[PET-MAD-S 1.6 (machine-learned potential)] O6Pb2SnZr (Fm-3m): volume = 13.9 Å³/atom
[r²SCAN+rVV10] Cd3S2Te (I4/mmm): density of states within about 0.2 eV of the Fermi level = 0.098 states/eV per atom